First-principles data

Calculations on orthorhombic Y₄AsP₂Sb [Cmmm] with BLYP (remark: doubtful: it includes the strain energy of another functional's geometry) yield a mixing energy relative to Y₄As₃Sb and Y₄P₃Sb in the Cmmm structure of 16.80 meV atom⁻¹.